Formula  Space group  Method  Theoretical direct band gap [eV]
HgZn5S4Te2  #8  HSE06 hybrid DFT  1.459